Calculated properties

formula  space group  theory  ρph(300 K) in the ab plane [μΩ cm]  phonon contribution to the c-axis resistivity at 300 K [μΩ cm]  dimensionless electron–phonon coupling λel-ph  electronic mean free path ℓ at 300 K [nm]
YNb2Al4  I4/mmm, #139  DFT-r2SCAN  28.86  20.71  0.298  8.213